{"formula": "non-crystalline SiO2 with 4.1 surface OH groups per square nanometer", "case": "(cyclopentadienyl)tris(dimethylamido)hafnium adsorbed on a full inhibitor layer of methanesulfonic acid (bound by MeSO3H + OH* → CH3SO3* + H2O; 3.4 per nm²), less one molecule per cell,, lateral cell area 1.45 nm², under 10 Pa of gas", "xc": "transition-state theory on ωB97M-V//r²SCAN+rVV10", "remark": "not checked against measurements; one patch of a glass that a learned potential made; the slab has a lower form; with estimated vibrations", "log10(equilibrium coverage) of the molecularly adsorbed species at 250 °C, as a fraction of sites and with reactions neglected": -8.3}
{"formula": "Σ9 (111)/(-1-15)[1-10] asymmetric tilt grain boundary in L12 Al3Sc", "xc": "r2SCAN", "remark": "not checked against measurements", "work of separation [J m⁻²]": 2.02}
{"formula": "clean Ru(0001) surface", "case": "reaction HfCp(NMe2)3 → Hf(C5H5)(NMe2)2* + NMe2* (HfCp(NMe2)3 = (cyclopentadienyl)tris(dimethylamido)hafnium) at a full inhibitor layer of CF3COOH (bound by CF3COOH → C2O2F3* + ½ H2; 6.3 per nm²), less one molecule per cell,, lateral cell area 1.57 nm², under 10 Pa of gas", "xc": "transition-state theory on optB88-vdW//r²SCAN+rVV10", "remark": "not checked against measurements; an unconfirmed saddle; the adsorbed precursor is ionized, so this holds only at about one per cell; the inhibitors move aside, over an unknown barrier; with estimated vibrations", "base-10 logarithm of the unimolecular rate constant from the adsorbed state in s⁻¹ at 250 °C": -10.2}
{"formula": "initially clean rutile TiO2(110) with 1.7 adsorbed HCl molecules per nm²", "case": "1.15 nm² supercell", "xc": "r²SCAN+rVV10", "remark": "from a provisional projection; sensitive to the slab's thickness", "H-O ICOHP (avg.), added H attached to 1 O [eV]": -9.24, "ICOBI bond index of the H–O bonds, averaged over added H with O coordination number 1": 0.75}
{"formula": "diamond cubic silicon", "case": "substitutional gold, charge +1, spin 1, about Cs symmetry, nucleus: Si with 4 Si at 2.34 to 2.37 Å, 3.92 Å from the atom with the most spin", "xc": "HSE06", "remark": "the ground state is unsure; the isotropic part lacks core polarization", "Fermi-contact hyperfine coupling a for silicon-29 [MHz]": -5.54, "²⁹Si anisotropic HFCC A_aniso (A∥ = A_iso + 2A_aniso) [MHz]": -1.99}
{"formula": "Si30C10O55H30 model of organosilicate glass (SiCOH) with a methyl-to-silicon ratio of 1:3", "case": "one HCl molecule, one amorphous cell, at its Si13O13 ring bottleneck, nearest atom 1.07 Å from the center in the gas-free matrix, minimum penetrant–matrix distance H–O 1.76 Å", "xc": "PBE0-D3(BJ) on r²SCAN+rVV10 geometries", "remark": "not checked against measurements; the glass is a bond-switching model; one of the path's saddles is unconfirmed, so the barrier may be too low; the top is approximate, as no saddle converged", "bottleneck energy of the easiest permeation path through the glass, relative to the permeant in vacuum [eV]": 0.30, "migration energy Em (deepest site to the peak of the lowest-barrier path across the glass) [eV]": 0.74}
{"formula": "a shorted capacitor of polar (Pca21) Hf0.5Zr0.5O2 (001) between Ti-ended TiN(111) electrodes", "case": "8 cation planes thick, ordered alloy, rock-salt TiN strained to fit the film, abrupt single-domain model, polarization counted from cubic fluorite, with Ti in place of all the outermost cations at its top interface, polarized away from the top interface", "xc": "LDA on r²SCAN+rVV10 geometries", "remark": "not checked against measurements; the film became distorted at an interface", "through-thickness electric field in the film (positive along P, negative against it) [MV/cm]": -4.3}
{"formula": "the gas-phase dissociative ionization e⁻ + SiH(NHMe) → Si(NHMe)⁺ + H + 2 e⁻", "xc": "ωB97M-V//ωB97X-D3(BJ)", "remark": "not checked against measurements", "reaction threshold energy from thermochemistry at 0 K [eV]": 9.70}
{"formula": "clean Co(0001) surface", "case": "reaction butanal → C4H7O* + H* (by C-H scission), surface cell area 0.84 nm²", "xc": "r²SCAN+rVV10", "remark": "not checked against measurements", "reaction energy from the separated reactants to the adsorbed products [eV]": -1.61}
{"formula": "antipolar orthorhombic (Pbca) Hf0.5Zr0.5O2 with Ti on 6.25% of the cation sites", "case": "clamped to the polar phase's (001) plane at -2% biaxial strain, in its own lowest orientation, one quasi-random Hf15Zr15Ti2O64 cell", "xc": "HSE06 on r²SCAN+rVV10 geometries", "remark": "not checked against measurements", "total energy relative to the ferroelectric orthorhombic (Pca2_1) film [meV per formula unit]": -36.9}
{"formula": "atomic F adsorbed on graphite(0001)", "case": "surface coverage 0.77 /nm²", "xc": "rev-vdW-DF2//r²SCAN+rVV10", "remark": "not checked against measurements", "ΔE_ads (negative means binding) [eV]": -1.90, "adsorption energy E_ads, with ½ E(F2) as the adsorbate reference [eV]": -0.72}
{"formula": "CH3OH adsorbed on N-terminated ε-TaN(10-11)", "xc": "rev-vdW-DF2", "ΔZPVE on adsorption [eV]": 0.06, "Bader net charge Q_ads [e]": 0.01, "adsorption-induced work function change at a coverage of one adsorbate per 1.12 nm² [eV]": -0.71, "highest adsorbate normal-mode frequency (harmonic approximation) [cm-1]": 3343}
{"formula": "product adduct in the gas-phase ligand-exchange reaction of Ga(CH3)3 with SiH2Cl2 to give Ga(CH3)2Cl and SiH2ClCH3", "case": "spin multiplicity 1", "xc": "ωB97M-V//ωB97X-D3(BJ)", "remark": "not checked against measurements", "H_rel (298 K, separated reactants as zero) [kJ mol⁻¹]": -95.6}
{"formula": "Ru2Si", "sg": "#62", "case": "ruthenium-on-silicon antisite", "xc": "LAK + defect scattering theory", "remark": "not checked against measurements", "average residual resistivity per at.% over crystal directions, dilute limit [μΩ cm per at.%]": 44.6}
{"formula": "the fourth intermediate in the aqueous cleavage of the Si-N bond of Si(NH2)3-NHSiH3 (a cluster model of silicon nitride) by HF with H3PO4", "case": "3 further explicit waters, etchant at 1 mol/L, its parts already together, associative path; at this point: adduct", "xc": "B3LYP-D4/C-PCM", "Si–N(leaving group) distance [Å]": 1.777}
{"formula": "Ti(cyclo[CCHCHCHCHCH])(C6H6) adsorbed on Si-terminated C54-TiSi2(111) precovered with 15.4 Si per nm²", "case": "supercell area of 1.82 nm²", "xc": "r²SCAN+rVV10//rev-vdW-DF2", "remark": "the same calculation in rev-vdW-DF2 missed its lab check on clean surfaces; the surface itself rearranges; the layer rearranges into a lower form than its reference; the layer is metastable; it binds differently on the clean surface", "ΔΔE_ads vs. clean surface (positive = weaker binding) [eV]": -1.06}